Calculated properties

tetragonal P42/nmc HfO2, in-plane cell vectors of the polar phase's (011) plane scaled by +2% biaxial strain, own orientation of lowest energy by r2SCAN+rVV10 (remark: the tetragonal cell is distorted, and is tetragonal only on average) => mean Bader charge on Hf atoms 2.73 e, mean Bader charge on O atoms -1.36 e
polar orthorhombic (Pca21) Hf0.5Zr0.5O2, (011) film at +2% biaxial strain, one quasi-random Hf16Zr16O64 cell by r2SCAN+rVV10 => mean Bader charge on Hf atoms 2.73 e, mean Bader charge on Zr atoms 2.69 e, mean Bader charge on O atoms -1.36 e